Computed values

Within r²SCAN+rVV10, the etch step (*Si)2(*SiH)SiF + HF(g) + H2O(g) → (*Si)2SiF2 + *SiH2 + H2O(g) (HF breaking the Si-Si dimer bond, with H2O as the proton's relay; doped with As; As in place of a subsurface Si, two bonds from the site) on H-Si(100) surface (2×1, 1 H on each dimer atom) (1.18 nm² cell) (remark: a state is metallic, and so sensitive to the k-mesh; the saddle covers only part of the step) is found to have a lower-bound value of the transition structure's imaginary frequency of 394 cm⁻¹.
the N_O defect in a-In-Ga-Zn-O with a cation ratio of In:Ga:Zn = 1:1:4 (charge 0, with N bonded to Zn at 1.99 Å, Zn at 2.01 Å, Zn at 2.03 Å, Zn at 2.08 Å) was studied in r2SCAN (remark: a learned potential made the glass), where its Bader partial charge on that nitrogen equals -1.23 e.